Simulation summary

Q: What does r2SCAN molecular dynamics give for the recoil ejection of F from the surface of initially bare Al(100), then modified (added F: 0.8 per nm²) (kick along the outward normal to the F atom, which has 2 F-Al bonds to the surface and is outermost, 1.27 nm² cell at 0 K, one trajectory after a recoil of 5.873 eV) (remark: the fragment may still share charge with the slab where its flight was stopped)?
A: The magnetic moment within the F's atomic spheres (at 7.15 fs) is 0.00 μB, the magnetic moment within the F's atomic spheres (at 15.15 fs) is 0.00 μB, the magnetic moment within the F's atomic spheres (at 22.84 fs) is 0.00 μB, the magnetic moment within the F's atomic spheres (at 33.65 fs) is 0.00 μB, the magnetic moment within the F's atomic spheres (at 46.44 fs) is 0.28 μB and the magnetic moment within the F's atomic spheres (at 58.4 fs) is 0.36 μB.